Simulation summary

crystal & space group & functional & energy of formation [eV/atom] \\
\hline
NiRb₂H₄ & I4/mmm, no. 139 & DFT (r2SCAN) & -0.24 \\
CoRuMoSi₃ & Pmm2, no. 25 & DFT (PBEsol) & -0.35 \\